crystal, case, functional, remark, "H trapping energy relative to the H interstitial 8.6 Å into Si₀.₂₅Ge₀.₇₅ (positive = bound), E_F at the gap center of Si₀.₂₅Ge₀.₇₅ [eV]", "binding energy (positive if bound) relative to interstitial H 8.6 Å into the Si₀.₂₅Ge₀.₇₅, Fermi level at the CBM of Si₀.₂₅Ge₀.₇₅ [eV]"
regular Si-Si bond with added H near the interface of SiO₂ on relaxed Si₀.₂₅Ge₀.₇₅(001), 0.7 Å into the Si0.25Ge0.75 from interface 2, DFT-HSE06, one site in one model; the passivant doesn't stay bonded at the defect; the defect moves or rebonds away from this site; its rebonding leaves an atom further out short of a bond; not checked against measurements, 0.43, 0.43